Calculated properties

Within r2SCAN+rVV10, SnIn3S6 [P21/m] is found to have a resistivity × MFP, worst axis of 381 ×10⁻¹⁶ Ω m².
AlZn2PtSr [Imm2] was studied in r2SCAN meta-GGA, where its resistivity × MFP, worst axis equals 26.6 ×10⁻¹⁶ Ω m².
Within r2SCAN meta-GGA, Ni4Fe3 [Immm] is found to have a resistivity × MFP, worst axis of 12.2 ×10⁻¹⁶ Ω m² and a charge-current spin polarization Pj of 60 %.
Cu3NiY4 [Pm] was studied in r2SCAN meta-GGA, where its resistivity × MFP, worst axis equals 24.8 ×10⁻¹⁶ Ω m².
Ga2Au4ScCa [R-3m] was studied in r2SCAN meta-GGA, where its resistivity × MFP, worst axis equals 18.6 ×10⁻¹⁶ Ω m².
Rh2CoTe6 [C2/m] was studied in r2SCAN+rVV10, where its resistivity × MFP, worst axis equals 24.5 ×10⁻¹⁶ Ω m².
Bi2PtPdSr [P21/m] was studied in r2SCAN+rVV10, where its resistivity × MFP, worst axis equals 45.7 ×10⁻¹⁶ Ω m².
Within r2SCAN meta-GGA, ZnAuRh [P63/mmc] is found to have a resistivity × MFP, worst axis of 29.2 ×10⁻¹⁶ Ω m².
Pt3Pd4V [Immm] was studied in r2SCAN meta-GGA, where its resistivity × MFP, worst axis equals 18.9 ×10⁻¹⁶ Ω m².
Within r2SCAN meta-GGA, CuTiGe [P-62m] is found to have a resistivity × MFP, worst axis of 554 ×10⁻¹⁶ Ω m².
Within r2SCAN meta-GGA, BaNiCuP2 [I-4m2] is found to have a resistivity × MFP, worst axis of 29.1 ×10⁻¹⁶ Ω m².
V2CsBr8 [P-1] was studied in r2SCAN+U+rVV10, where its resistivity × MFP, worst axis equals 513 ×10⁻¹⁶ Ω m² and its charge-current spin polarization Pj equals 100 %.